Simulation summary

| formula | symmetry | system | method | remark | DOS at E_F [states/(eV atom)] |
|---|---|---|---|---|---|
| cubic NiSi2 | Fm-3m | Cu randomly substituted for Si, c = 2.9/100 per lattice site, or 4% relative to Si sites only | LDA on PBEsol geometries | - | 0.28 |
| cubic TaN | Fm-3m | freestanding (110) thin film (t = 1.87 nm), 12-layer slab | r²SCAN | magnetic here, unlike the bulk, perhaps spuriously | 0.279 |